Computed values

Task: estimate the optB88-vdW//rev-vdW-DF2 result for the reaction Al(CH3CH(CH2)CH3)3* → Al(CH3CH(CH2)CH3)2* + CH3CH(CH2)CH3* on Al/Sc-terminated Al3Sc(111) precovered with 15.3 Al per nm² (slab area 2.03 × 10⁻¹⁴ cm² per cell) (remark: the same calculation in rev-vdW-DF2 missed its lab check on clean surfaces' barriers; the surface itself rearranges; the layer rearranges into a higher form than its reference, and a lower one may exist; no saddle, as the path falls straight to the products; the top lies below the separated reactants or products).
Answer: top of the proposed energy profile, with the gas-phase reactant as the zero of energy -1.59 eV

Task: estimate the RPBE//rev-vdW-DF2 result for Al(C₂H₅)₃* → Al(C₂H₅)₂* + C₂H₅* on the Al/Ir-terminated IrAl(110) surface with 3.9 preadsorbed Al atoms/nm² (slab area 1.02 × 10⁻¹⁴ cm² per cell) (remark: no saddle was found on the path; a reactant or product has no intact minimum).
Answer: top of the proposed energy profile, with the gas-phase reactant as the zero of energy -0.91 eV

Task: estimate the RPBE//rev-vdW-DF2 result for Ir(CH₂CHCH₂)₃* → Ir(CH₂CHCH₂)₂* + CH₂CHCH₂* on NH/Ir(111) (NH precoverage = 5.6 nm⁻²) (slab area 1.61 × 10⁻¹⁴ cm² per cell) (remark: the layer has a lower arrangement that the search missed; the search may have missed a lower arrangement of the layer; any barrier to entering the layer is left out; no saddle, and the path may rise further).
Answer: top of the proposed energy profile, with the gas-phase reactant as the zero of energy 1.70 eV

Task: estimate the RPBE//rev-vdW-DF2 result for the reaction MoCp2Cl2* → MoCpCl2* + (Cp)* on Mo(110) precovered with 5.7 CH3 per nm² (slab area 1.75 × 10⁻¹⁴ cm² per cell) (remark: any barrier to entering the layer is left out; no saddle, and the path may rise further).
Answer: top of the proposed energy profile, with the gas-phase reactant as the zero of energy 1.58 eV

Task: estimate the RPBE//rev-vdW-DF2 result for the reaction AlH3(N(CH3)3)* → AlH3* + N(CH3)3* on Al-terminated γ-TiAl(110) precovered with 6.6 I per nm² (slab area 1.37 × 10⁻¹⁴ cm² per cell) (remark: the surface itself rearranges; the layer rearranges into a higher form than its reference, and a lower one may exist; may include a further rebuilding of the surface; any barrier to entering the layer is left out; no saddle, and the path may rise further).
Answer: top of the proposed energy profile, with the gas-phase reactant as the zero of energy 1.03 eV

Task: estimate the rev-vdW-DF2 result for the reaction Ru(PhEt)(chd)* → Ru(PhEt)* + chd* on Ru(10-15) precovered with 11.8 H per nm² (1.69 nm² cell, PhEt: ethylbenzene, chd: 1,3-cyclohexadiene) (remark: this method missed its lab check on clean surfaces' barriers; the barrier may be far too high, as the top wasn't joined to the reactant; any barrier to entering the layer is left out; no saddle, as the path falls straight to the products).
Answer: top of the proposed energy profile, with the gas-phase reactant as the zero of energy -3.03 eV

Task: estimate the RPBE//rev-vdW-DF2 result for the reaction Ni(Me-amd)2* → Ni(Me-amd)* + Me-amd* on Al/Ni-terminated NiAl(110) precovered with 12.2 Al per nm² (1.64 nm² cell, Me-amd: N,N'-dimethylacetamidinate) (remark: the barrier may be far too high, as the top wasn't joined to the reactant; no saddle, as the path falls straight to the products; further bonds break past the saddle).
Answer: top of the proposed energy profile, with the gas-phase reactant as the zero of energy -1.58 eV